ωB97M(2) with measured sublimation enthalpies predicts that the reaction Mo((CH3)3CN)2Cl2(g) + 3/4 (CH3)2NNH2(g) → Mo(s) + 5/2 CH3C(CH3)NH(g) + 3/4 CH3NCH2(g) + 1/4 CH3CN(g) + 2 HCl(g) (remark: the same calculation in ωB97M-V missed its lab check) has a ΔH(298 K) of reaction of 2.26 eV. ωB97M(2) with measured sublimation enthalpies gives the reaction Rh(C2H4)2(acac)(g) + 18 O3(g) → Rh(s) + 9 CO2(g) + 11/2 H2(g) + 18 O2(g) + 2 H2O(g) (acac: acetylacetonate) (remark: the same calculation in ωB97M-V missed its lab check) a ΔH(298 K) of reaction of -71.58 eV. CCSD(T) with measured sublimation enthalpies gives the reaction Ir(EtCp)(cod)(g) + 81/2 N2O(g) → Ir(s) + 15 CO2(g) + 81/2 N2(g) + 21/2 H2O(g) (cod: 1,5-cyclooctadiene) a ΔH(298 K) of reaction of -124.96 eV. ωB97M-V with measured sublimation enthalpies and rev-vdW-DF2's formation energy of the solid gives the reaction Ni(EtCp)2(g) + 6 SiH2Cl2(g) → NiSi2(s) + 2 cyclo[C(CCH2)CHCHCHCH](g) + 4 SiHCl3(g) + 7 H2(g) (remark: this method missed its lab check) a ΔH(298 K) of reaction of 3.67 eV. ωB97M-V with measured sublimation enthalpies gives the reaction Ru(Me-amd)2(CO)2(g) + 10 N2O(g) → Ru(s) + 6 CO2(g) + 4 HCN(g) + 7 H2(g) + 10 N2(g) (Me-amd: N,N'-dimethylacetamidinate) (remark: this method missed its lab check) a ΔH(298 K) of reaction of -24.94 eV. ωB97M(2) with measured sublimation enthalpies and rev-vdW-DF2's formation energy of the solid gives the reaction 2 Al(CH3CH(CH2)CH3)3(g) + Cu(acac)2(g) → CuAl2(s) + 2 Hacac(g) + 6 CH3C(CH2)CH3(g) + 2 H2(g) (Hacac: acetylacetone (enol), acac: acetylacetonate) (remark: the same calculation in ωB97M-V missed its lab check) a ΔH(298 K) of reaction of 2.67 eV.